BEEF-vdW predicts that perovskite YTiO3 has an elastic tensor component C33 of 274 GPa, an elastic tensor component C44 of 69.5 GPa and an elastic tensor component C66 of 91.6 GPa. r2SCAN+D4 gives Ti2SnC MAX phase an elastic tensor component C33 of 286 GPa, an elastic tensor component C44 of 105 GPa and an elastic tensor component C66 of 98.9 GPa.